Calculated properties

r2SCAN ΔSCF on r2SCAN+rVV10 geometries run on hydroxylated monoclinic HfO2(-111), with 2.3 terminal OH and 2.3 bridging OH per nm², surface O atom (bonded to 2 Hf, and to C of the adsorbate; 0.9 Å below the adsorbate-free surface's top heavy atom) beside intact adsorbed CF2, coverage 0.76 per nm² (remark: its lab check passed, but had no case like this; at best metastable, as a reacted form is lower; a bond of the surface opens) finished: core-level O 1s binding energy (from the vacuum level of the adsorbate-free surface, calibrated to one measured line) = 536.88 eV, core-level O 1s binding-energy shift (relative to the substrate's own line) = 1.67 eV, initial-state part of the O 1s shift (relative to the substrate's own line) = 1.08 eV, final-state (screening) part of the O 1s shift (relative to the substrate's own line) = 0.59 eV
DFT-PBEsol run on polar orthorhombic HfO₂ (space group 29) with a cation-site Ti fraction of 12.5%, film constrained in plane to the (001) net of the polar phase, biaxially strained by 0%, own lowest-energy orientation, alloy modeled by one Hf₂₈Ti₄O₆₄ SQS (remark: not checked against measurements) finished: energy relative to the polar Pca21 film = 0.0 meV per formula unit
DD-r2SCAN run on anatase titanium dioxide (space group I4₁/amd), titanium vacancy, total magnetization (μB): 2 for q = 0, 1 for q = -1, metastable minimum for q = 0 (remark: one charge is never the lowest (negative U); one vibration describes it poorly; the host also self-traps holes; from an extrapolated curve; such barriers missed their lab check, and real ones can be far lower) finished: classical capture barrier from the configuration-coordinate curves (hole capture at charge -1) = 0.00 eV, Marcus capture barrier (hole capture at charge -1) = 0.02 eV
HSE06 ΔSCF on r2SCAN+rVV10 geometries run on AlN(0001) with its top Al layer fully capped by OH and H₂O in a 3:1 ratio, surface O atom (bonded to 2 H and Al; donating 2 H bonds to O; level with the adsorbate-free surface's top heavy atom; O-Al 1.82 Å) beside reacted acetic acid (split into C2H3O2 (on Al) and H (on O)), 1.00 nm⁻² coverage (remark: its lab check passed, but had no case like this; the slab has an unscreened polarization field; the surface is metastable, as it has a lower form; the slab's own field lowers the top's lines by roughly 0.55 eV against the substrate's; other products may be lower) finished: core-level O 1s binding energy (from the vacuum level of the adsorbate-free surface, calibrated to one measured line) = 537.87 eV
RPBE//rev-vdW-DF2 run on reaction Cu(hfac)(cod)* → Cu(hfac)* + cod* on Al-terminated θ-CuAl2(001) precovered with 1.6 CH3CH(CH2)CH3 per nm², 1.83 nm² cell, cod: 1,5-cyclooctadiene, hfac: hexafluoroacetylacetonate (remark: the layer has a lower arrangement that the search missed; the saddle has no imaginary mode on a rigid slab; the surface itself rearranges; the layer rearranges into a lower form than its reference; the clean surface's value is doubtful; further bonds break past the saddle) finished: energy of the transition state less that on the clean surface, both relative to the gas = 0.61 eV
DD-RSH-CAM run on ordered Hf₀.₅Zr₀.₅O₂ (space group Cmmm), scandium-on-hafnium substitution (remark: less sure for a partly filled d or f shell; a lower state may be missing; the carriers may be the host's own; a charge may not be stable; this method missed its lab check) finished: transition level above valence band (+1/0) = 1.04 eV
PBEsol on HSE06 geometries run on hexagonal lanthana (space group P3̄m1), aluminum–vacancy complex (Al_La–V_O), charge +1, spin 1/2, on the O site with 6 La at a mean 2.73 Å, about Cs symmetry, nucleus: La with 7 O at 2.38 to 2.70 Å, 6.15 Å from the atom with the most spin (remark: the isotropic part lacks core polarization) finished: isotropic ¹³⁹La hyperfine coupling a = 18.7 MHz, axial ¹³⁹La hyperfine coupling b (A∥ = a + 2b) = 0.25 MHz
DFT-r2SCAN run on manganese at the symmetric [1̄11] tilt boundary Σ13 (431) of bcc molybdenum, with 0.99 solute atoms per square nanometre (remark: this method missed its lab check) finished: segregation energy from its most stable site in bulk Mo (negative if bound) (most stable site) = -0.34 eV
r2SCAN ΔSCF on r2SCAN+rVV10 geometries run on Si0.5Ge0.5(100), with OH on each dimer's Si and H on its Ge, on alternate sides of the row, surface Ge atom (bonded to H, Si and Ge, and to N of the adsorbate; 1.6 Å below the adsorbate-free surface's top heavy atom) beside reacted NF3 (split into F2N (on Ge) and F (on Si)), coverage 0.82 per nm² (remark: one random arrangement of the alloy; a 3p hole stands in for the 3d one; other products may be lower) finished: core-level Ge 3d5/2 binding energy (from the vacuum level of the adsorbate-free surface, calibrated to one measured line) = 34.12 eV, core-level Ge 3d5/2 binding-energy shift (relative to the substrate's own line) = 0.80 eV, initial-state part of the Ge 3d5/2 shift (relative to the substrate's own line) = 0.46 eV, final-state (screening) part of the Ge 3d5/2 shift (relative to the substrate's own line) = 0.34 eV
DFT-PBEsol run on zb-AlN:Mg,Mo with Mg on 6.25% and Mo on 2.08% of cation sites, zero stress, one Al₄₄Mg₃MoN₄₈ special quasirandom structure (SQS) (remark: not checked against measurements) finished: lattice constant a = 4.404 Å
DFT-r2SCAN run on MoC (space group P-6m2), Li migration by the interstitial mechanism (remark: not checked against measurements) finished: migration barrier (within the (001) plane) = 3.96 eV, upper bound on the migration barrier (in all three dimensions) = 4.58 eV, solution energy at the highest saddle (against bulk Li) = 6.34 eV
optB86b-vdW on r2SCAN geometries run on titanium carbide (space group Fm3̄m), iron-on-carbon substitution finished: magnetic moment of Fe = 0 μB
rev-vdW-DF2 run on the reaction MoOI* → MoI* + O* on Mo/Si-terminated tetragonal MoSi2(110) (remark: the saddle has no imaginary mode on a rigid slab) finished: Mo-O distance in the transition state (breaking bond) = 2.74 Å, net Bader charge on the adsorbate in the transition state = -1.64 e, zero-point correction to the forward barrier = -0.02 eV
r2SCAN-D4/SMD//B3LYP-D4 run on H₂PO₄⁻-assisted Si–O hydrolysis step in the aqueous etching of SiO₂ (modeled by the Si(OSiH₃)₃-OH cluster), 1 M etchant, 3 more waters treated explicitly, associative channel (remark: this method missed its lab check; in ωB97M-V/SMD it lies below a neighboring minimum, so is no barrier from that side) finished: Gibbs energy of the third transition state relative to the separated reactants (H transfer, 25 °C) = 47.3 kJ/mol
DFT-HSE06 run on gallium phosphide, zinc–vacancy complex (Zn_Ga–V_P), lowest formation energy configuration for each q (remark: not checked against measurements) finished: transition level above the valence band top at a hydrostatic volume change of -1.5% (0/-1) = 1.524 eV, transition level above the valence band top at a hydrostatic volume change of +1.5% (0/-1) = 1.592 eV, transition level above the valence band top at -2% biaxial strain in the (001) plane in the most favourable orientation (0/-1) = 1.363 eV, transition level above the valence band top at +2% biaxial strain in the (001) plane in the most favourable orientation (0/-1) = 1.446 eV, transition level above the valence band top at -1% strain under uniaxial stress along [110] in the most favourable orientation (0/-1) = 1.464 eV, transition level above the valence band top at +1% strain under uniaxial stress along [110] in the most favourable orientation (0/-1) = 1.526 eV
RPBE run on W at the fcc Cu Σ19(331)[11̄0] symmetric tilt grain boundary, 1.11 nm² per solute atom (remark: only its sign in r2SCAN was checked against measurements) finished: Rice-Wang change in the work of separation per solute atom (negative if embrittling) (solute at its most stable site on either fracture surface) = 0.15 eV
PBEsol on r2SCAN geometries run on indium interstitial in amorphous WSi₂, optimized from starting points in the largest free-volume pockets, avg. over sites (remark: not checked against measurements; a learned potential made the glass) finished: solution energy (against bulk In) = 1.12 eV
RPBE run on a 5-atom In cluster on Ir(111), unreacted with the surface (remark: the same calculation in r2SCAN+rVV10 missed its lab check) finished: energy of the heaped or upright form less the flat-lying form = 0.70 eV
HSE06 on r2SCAN geometries run on aluminum arsenide (space group F4̄3m), fully relaxed (001)[110] shear deformation (remark: the same calculation in r2SCAN missed its lab check) finished: ideal shear strength (estimated at r2SCAN's peak strain) = 13.5 GPa
r2SCAN+rVV10//rev-vdW-DF2 run on NH₂/Ni₂Al₃(101̄1) adlayer system with Al termination, surface cell area 1.21 nm² (remark: not checked against measurements) finished: mean formation energy per adsorbate (0.8 per nm², against NH3(g) and H2(g)) = -1.73 eV, mean formation energy per adsorbate (4.1 per nm², against NH3(g) and H2(g)) = -1.41 eV, mean formation energy per adsorbate (5.8 per nm², against NH3(g) and H2(g)) = -1.25 eV, mean formation energy per adsorbate (8.3 per nm², against NH3(g) and H2(g)) = -1.15 eV, mean formation energy per adsorbate (9.9 per nm², against NH3(g) and H2(g)) = -1.06 eV
rev-vdW-DF2 run on adlayer of dmbd on Al/Ru-terminated RuAl(110), 1.01 nm² cell, dmbd: 2,3-dimethylbutadiene (remark: not checked against measurements; a forced packing, past saturation) finished: mean adsorption energy per adsorbate (negative if bound) (3.9 per nm²) = -0.80 eV
DFT-HSE06 run on (V_N + O) near the interface of polar-oriented GaN with overlying Si₃N₄, GaN(0001̄)/a-Si₃N₄, N face, interface 2, distance 1.4 Å into a-Si₃N₄ (remark: one site in one model; this method missed its lab check) finished: transition level above valence band of GaN (+1/-1) = 2.54 eV
HISS run on O DB with two Hf back bonds near the amorphous HfO₂/monolayer WS₂ interface, within non-crystalline HfO₂, 1.5 Å from interface no. 2 (remark: one site in one model; a metastable level in HSE06; the same calculation in HSE06 missed its lab check) finished: transition level above valence band of monolayer WS2 (+1/0) = 0.17 eV, transition level above valence band of monolayer WS2 (0/-1) = 0.19 eV
G0W0@ωB97X-D3(BJ)//ωB97X-D3(BJ) run on gaseous ZnCl(NMe2), name: chloro(dimethylamido)zinc finished: binding energy of occupied level 1 (counted from the highest, with levels of like energy grouped) = 8.3 eV
PBEsol ΔSCF on r2SCAN+rVV10 geometries run on bare, unpassivated (100) MgO, surface Mg atom (bonded to 3 O, and to C of the adsorbate; 0.5 Å above the adsorbate-free surface's top heavy atom) beside the adsorbed product of the step AlMe3 → AlMe2* + Me*, 0.71 nm⁻² coverage (remark: its lab check passed, but had no case like this; its calibration, in a metal, may not carry over; the product may have lower forms) finished: core-level Mg 2p3/2 binding energy (from the vacuum level of the adsorbate-free surface, calibrated to one measured line) = 52.90 eV
RPBE//rev-vdW-DF2 run on decomposition of SiH₃Cl* to SiH₃* + Cl* on Ru/Si-terminated RuSi(110) in the CsCl structure type, preloaded with 12.3 F/nm², surface cell area 0.97 nm² (remark: the surface itself rearranges; the layer rearranges into a lower form than its reference; an adsorbed state may be short-lived; it may split as it lands; the layer has a lower arrangement that the search missed; the barrier may be far too high, as the path may not begin at the reactant's lowest pose; counts from the reactant's rearranged layer; the top may be too high, as its layer is in a higher form than the reactant's; may include a further rebuilding of the surface; only an estimate, as no saddle converged; the reactant is unbound in this method, so this means little) finished: activation barrier from the adsorbed reactant = 2.25 eV
binary-encounter-Bethe (BEB) theory on Hartree-Fock orbitals with an ωB97M-V threshold run on gaseous PtCl2(tmeda), name: dichloro(tetramethylethylenediamine)platinum (remark: not checked against measurements) finished: peak total electron-impact ionization cross section = 32.3 Å², electron energy at the peak of the ionization cross section = 76 eV
r2SCAN ΔSCF on r2SCAN+rVV10 geometries run on (101̄0)-oriented β-Si₃N₄ with surface concentrations of 4.5 × 10¹⁴ NH₂/cm² and 4.5 × 10¹⁴ NH/cm², C atom (bonded to 3 H and Al; C-Al 1.96 Å) of intact adsorbed AlMe2Cl, 0.76 nm⁻² coverage (remark: its lab check passed, but had no case like this) finished: core-level C 1s binding energy (from the vacuum level of the adsorbate-free surface, calibrated to one measured line) = 287.68 eV
LAK on r2SCAN geometries run on a-InGaZnO (In:Ga:Zn = 5:1:6), Zn atom (neighbours O at 1.94, 2.00 and 2.01 Å; H at 1.66 Å; nearest metal Zn at 2.95 Å; 1.66 Å from the defect) at interstitial H (charge -1; as H on metal; nearest metals Zn at 1.7 Å, Zn at 1.8 Å, Zn at 2.9 Å, Zn at 2.9 Å and In at 3.1 Å) (remark: such values missed their lab check; a learned potential made the glass; usually not the lowest form at this charge) finished: quadrupole coupling C_Q of ⁶⁷Zn = 9.9 MHz, field-gradient asymmetry η = 0.42
LAK on r2SCAN geometries run on a-InGaZnO₄, O atom (bonded to 1 In and 3 Zn; 3.85 Å from the defect) at an O vacancy with one H 3.4 Å away (charge -1; as H on metal; the missing O was bonded to 3 In and 1 Ga; the metals nearest to the vacant site are Ga at 1.5 Å, Zn at 1.9 Å, Ga at 2.2 Å, Zn at 3.2 Å and Ga at 3.3 Å) (remark: such values missed their lab check; a learned potential made the glass; metals trap two of the electrons, and in HSE06 such forms are almost never as stable as charge +1) finished: quadrupole coupling C_Q of ¹⁷O = 1.33 MHz
DFT-r2SCAN run on ruthenium (space group P6₃/mmc), cleavage fracture on a (0001) plane decorated with Y_Ru substitutional defects, Y coverage 3.95 atoms nm⁻² or 1 per 4 primitive 1×1 cells, no net cell charge, cleavage through a 2.13 Å interlayer gap finished: rigid separation energy (at a rigid opening of 0.25 Å) = 0.360 J/m², rigid separation energy (at a rigid opening of 0.45 Å) = 0.933 J/m², rigid separation energy (at a rigid opening of 0.59 Å) = 1.378 J/m², rigid separation energy (at a rigid opening of 0.65 Å) = 1.571 J/m², rigid separation energy (at a rigid opening of 0.9 Å) = 2.341 J/m², rigid separation energy (at a rigid opening of 1.4 Å) = 3.553 J/m²
r2SCAN+rVV10 with PBEsol's Born charges and ε∞ run on CaTiO₃/CaZrO₃ superlattice (perovskite structure, (111) orientation), (m, n) = (3, 1) cation planes, relaxed to stress σ = 0, SG P21/c, pc axes a ≤ b ≤ c, single domain, T = 0 K, const. strain (remark: this method missed its lab check; r2SCAN+rVV10 overestimates undoped CaTiO3's permittivity) finished: permittivity between fields of ±1 MV/cm (normal to the layers) = 105, polarization induced by 1 MV/cm (normal to the layers) = 9.25 μC/cm², energy density stored at 1 MV/cm (normal to the layers) = 4.49 J/cm³